First-principles data

A Cl dopant on a Se site adjacent to a P dopant on a Se site in 2H-tungsten diselenide (2H, expt. lattice, q = 0, defect point group C_3v) was studied in r²SCAN, where its average distance between the defect P atom and 3 neighboring W atoms equals 2.429 angstrom, its average distance between the defect Cl atom and 3 neighboring W atoms equals 2.467 angstrom and its total spin magnetic moment equals 0 μ_B.